Formula; Space group; System; Theory; Remark; Result
bixbyite In2O3; Ia-3; Cd on In's site, on the In site with 6 O neighbours at a mean 2.19 Å, net spin 2 μB at charge +1 and 1 μB at charge 0; r²SCAN; "the same atoms are lower as another defect; from an extrapolated curve; such barriers missed their lab check, and real ones can be far lower"; "classical capture barrier from the configuration-coordinate curves (electron capture at charge +1) 0.80 eV; Marcus capture barrier (electron capture at charge +1) 1.18 eV"
amorphous indium gallium zinc oxide with an atomic ratio of In:Ga:Zn = 1:4:1; -; "Ga atom (bonded to 5 O; 2.72 Å from the defect) at interstitial H (charge -1; as a hydroxyl; nearest metals Ga at 2.2 Å, Ga at 2.7 Å, Ga at 2.7 Å, Ga at 2.8 Å and In at 3.0 Å)"; LAK on r²SCAN geometries; "such values missed their lab check; a learned potential made the glass; metals trap two of the electrons, and in HSE06 such forms are almost never as stable as charge +1; includes a lasting rearrangement of the glass"; quadrupole coupling C_Q of ⁷¹Ga -23.3 MHz
(Ba,Nb)-codoped Hf0.5Zr0.5O2 in the non-polar Pbcn phase, with Ba on 6.25% and Nb on 12.5% of cation sites; -; stress-free, one quasi-random Hf13Zr13Nb4Ba2O64 cell; r²SCAN+rVV10; -; "effective coordination number of Nb 5.5; mean bond length of Nb 1.985 Å; effective coordination number of Hf 5.9; mean bond length of Hf 2.097 Å; effective coordination number of Zr 5.7; mean bond length of Zr 2.092 Å"
aluminium nitride; -; W_{Al} center, charge +2, 1 unpaired electron, no free-carrier scattering, 1e20 defects/cm³; HSE06 (partly with r²SCAN force constants) + T-matrix and Boltzmann transport; "the same calculation in r2SCAN missed its lab check on dopants that give free carriers; the defect's scattering is probably a little low; leaves out scattering by the defect's spin or reorientation; from a small supercell, whose images affect the defect strongly; the force constants are rough"; "mean phonon-defect scattering rate (2 THz) 25 ns⁻¹; mean phonon-defect scattering rate (3 THz) 400 ns⁻¹; mean phonon-defect scattering rate (4 THz) 250 ns⁻¹; mean phonon-defect scattering rate (6 THz) 120 ns⁻¹; mean phonon-defect scattering rate (8 THz) 120 ns⁻¹; mean phonon-defect scattering rate (12 THz) 160 ns⁻¹"
baddeleyite-type hafnium(IV) oxide; -; Nb_{Hf}-Si_{Hf} pair, net spin 1 μB at charge 0 and 2 μB at charge -1, in a metastable form at charge -1; HSE06; such values missed their lab check; "relaxation energy (charge 0, from the geometry of charge -1) 0.90 eV; Huang Rhys factor (charge 0, from the geometry of charge -1) 16; effective phonon energy (charge 0, along the 0/-1 configuration coordinate) 49 meV; relaxation energy (charge -1, from the geometry of charge 0) 0.85 eV; Huang Rhys factor (charge -1, from the geometry of charge 0) 16; effective phonon energy (charge -1, along the 0/-1 configuration coordinate) 46 meV"
gallium mononitride; -; As_{N}-F_{N} pair, net spin 1 μB at charge +1 and 0 μB at charge 0; DD-r²SCAN + one-dimensional multiphonon theory with HSE06 coupling; "one charge is never the lowest (negative U); near or past the s-wave limit, so it only shows fast capture; such values missed their lab check badly, and real capture can be far faster"; direct multiphonon capture cross-section at 300 K (electron capture at charge +1) 4.1e-13 cm²
non-crystalline In-Ga oxide of metal composition In:Ga = 1:2; -; Ga atom (bonded to 4 O at 1.80 to 1.93 Å), defect-free, quenched sample 8; r²SCAN with semicore states; "such values missed their lab check; a learned potential made the glass"; quadrupole coupling C_Q of ⁷¹Ga 24.2 MHz
amorphous In-Zn oxide (In:Zn = 1:2); -; Zn atom (bonded to 4 O at 1.88 to 2.28 Å), defect-free, quenched sample 6; r²SCAN with semicore states; "such values missed their lab check; a learned potential made the glass"; quadrupole coupling C_Q of ⁶⁷Zn 32.8 MHz
the aqueous cleavage of the Al-O bond of Al(OH)2(H2O)-OAl(OH)2(H2O) (a cluster model of Al2O3) by oxalic acid; -; 3 further explicit waters, etchant at 1 mol/L, a path on which the metal first binds the new group; LC-ωPBE-D3(BJ)/SMD//B3LYP-D4; "this method missed its lab check; includes the metal's uptake of water; the metal may hold too few waters; forms with a further bridge, which can be much lower, were left out"; Gibbs energy of the product complex relative to the separated reactants (25 °C) -92.7 kJ/mol
clean monoclinic ZrO2(-111) surface; -; "band of the antisymmetric deformation of CH3 bonded to N (mixed with the umbrella of CH3 bonded to N; the higher in wavenumber of 2 such; 2 modes per cell) at the reacting site after the step SiMe3(NMe2) → SiMe3* + NMe2*, 1.3 nm² cell"; rev-vdW-DF2; "not checked against measurements; the product may have lower forms"; infrared intensity (per cell, field normal to the surface) 5.3 km/mol
S in place of one Ta atom 0.6 Å below the N-terminated ε-TaN(10-11) surface; -; S relaxes off the site; BEEF-vdW on rescaled rev-vdW-DF2 geometries; "the same calculation in rev-vdW-DF2 missed its lab check on pure metals; metastable, as the impurity lies over 1 eV lower away from the site"; substitution energy (S taken from gaseous H2S minus H2, Ta returned to solid Ta) 0.74 eV
sandwich of non-crystalline SiO2 between TiN(001) slabs (oxygen content raised by 1.7 atoms per nm²); -; "N atom (bonded to 6 Ti at 2.06 to 2.19 Å; 2.0 Å from the defect's centre; 4.2 Å into the electrode from the electrode's other outer plane) at interstitial H (3.2 Å into the electrode from the electrode's outer plane) in a stack"; r²SCAN ΔSCF; "atoms' shifts narrowly missed their lab check; one small model of the interface"; core-level N 1s binding-energy shift (relative to the same atom without the defect) -0.17 eV
Cu/O/Cu sandwich with fcc (111) leads and an O coverage of 28.6 atoms/nm²; -; listed from the bottom up, close-packed rows parallel, the two leads twinned; r²SCAN + Landauer transport; "this method missed its lab check on sharp joins of pure metals; an idealized interface; a lower structure may exist"; "specific resistance 71.8 fΩ m²; mean electron reflection probability 98.8 %; Landauer conductance per area 0.01375 ×10¹⁵ S/m²"
(Ba, Nb)-codoped t-ZrO2 (P42/nmc) with dopants on 6.25% and 12.5% of cation sites, respectively; -; stress-free, one quasi-random Zr26Nb4Ba2O64 cell; r²SCAN+rVV10; the tetragonal cell is distorted, and is tetragonal only on average; "mean Bader charge of Nb 2.85 e; mean Bader charge of Zr 2.69 e; mean Bader charge of Ba 1.56 e; mean Bader charge of O -1.32 e"
abstraction reaction RuH2(PF3)4 + CH3 → RuH(PF3)4 + CH4 in the gas phase; -; -; transition-state theory with Eckart tunneling on ωB97M-V//ωB97X-D3(BJ); "not checked against measurements; overstated, as the saddle lies below the reactants"; "log10 of the reaction probability per collision (100 °C, high-pressure limit) -4.0; log10 of the reaction probability per collision (200 °C, high-pressure limit) -4.0; log10 of the reaction probability per collision (300 °C, high-pressure limit) -3.9; log10 of the reaction probability per collision (400 °C, high-pressure limit) -3.9"
Ni_Mo defect 2.4 Å beneath the Si-terminated hexagonal MoSi2(10-11) surface; -; -; rev-vdW-DF2; -; "height of Ni above the clean surface's top atoms -2.53 Å; displacement of Ni from the lattice site 0.26 Å; distance from Ni to the nearest Si 2.42 Å; Bader charge of Ni -0.27 e; largest displacement of a host atom 0.37 Å"
Ru_6 cluster on monolayer MoTe2; -; unreacted with the surface; rev-vdW-DF2; "the same calculation in r2SCAN+rVV10 missed its lab check; rests on an intact structure that is metastable against reacting with the surface; its magnetic state differs between methods; the flat form isn't level"; energy of the heaped or upright form less the flat-lying form -0.99 eV
the reaction Ru(C2H5)Cp(CO)2* + O* → Ru(C2H5)Cp(CO)* + CO2* on Ru(0001) precovered with 7.5 O per nm²; -; 1.59 nm² cell; optB88-vdW//rev-vdW-DF2; "the same calculation in rev-vdW-DF2 missed its lab check on clean surfaces' barriers; an adsorbed state may be short-lived; the barrier may be far too high, as the path may not begin at the reactant's lowest pose; the barrier may be too low, as DFT didn't follow the whole path"; activation barrier from the separately adsorbed reactants 1.91 eV
WC; P-6m2; dissolved Os, rich limits set by the pure elements or spontaneous vacancies, ignoring other compounds; optB86b-vdW on r²SCAN geometries; not checked against measurements; "equilibrium activation energy of diffusion as an interstitial, from its most stable site (W-rich) 11.52 eV; equilibrium activation energy of diffusion as an interstitial, from its most stable site (C-rich) 12.01 eV"
alpha-aluminum(III) oxide; -; H_{O} center, charge -2, 1 unpaired electron, H relaxed off the site, like an interstitial beside a vacancy, no free-carrier scattering, 1e20 defects/cm³, 300 K, relaxation-time approximation; HSE06 (partly with r²SCAN force constants) + T-matrix and Boltzmann transport; "the same calculation in r2SCAN missed its lab check on dopants that give free carriers; the defect's scattering is probably a little low; leaves out scattering by the defect's spin or reorientation"; "phonon frequency (below which 50% of the heat is carried) 4.3 THz; phonon mean free path (below which 50% of the heat is carried) 34 nm"
non-crystalline In-Ga oxide of metal composition In:Ga = 1:1; -; Ga atom (bonded to 4 O at 1.80 to 1.88 Å), defect-free, quenched sample 5; LAK on r²SCAN geometries; "such values missed their lab check; a learned potential made the glass"; quadrupole coupling C_Q of ⁷¹Ga 12.8 MHz
gaseous FeOBr2; -; name: dibromooxoiron; binary-encounter-Bethe (BEB) theory on G0W0 levels//ωB97X-D3(BJ); not checked against measurements; "peak total electron-impact ionization cross section 12.6 Å²; electron energy at the peak of the ionization cross section 75 eV"
amorphous indium gallium zinc oxide with an atomic ratio of In:Ga:Zn = 2:1:2; -; O atom (bonded to 1 In and 3 Zn at 1.96 to 2.10 Å), defect-free, quenched sample 6; LAK on r²SCAN geometries; "such values missed their lab check; a learned potential made the glass"; quadrupole coupling C_Q of ¹⁷O 2.61 MHz
amorphous indium gallium zinc oxide with an atomic ratio of In:Ga:Zn = 4:1:1; -; "O atom (bonded to 2 In and 1 Zn; to 3 In and 1 Zn without the defect; 1.96 Å from the defect) at interstitial H (charge +1; as a hydroxyl; nearest metals Zn at 2.3 Å, Ga at 2.5 Å, In at 2.6 Å, In at 3.4 Å and In at 3.4 Å)"; r²SCAN; "not checked against measurements; a learned potential made the glass; includes a lasting rearrangement of the glass; without the cell's charged background, about 0.2 eV higher per unit of positive charge; with the core hole its sign may differ"; "initial-state O 1s binding-energy shift (relative to its element's mean in the defect-free film) -0.11 eV; initial-state O 1s binding-energy shift (relative to the same atom without the defect) -0.73 eV"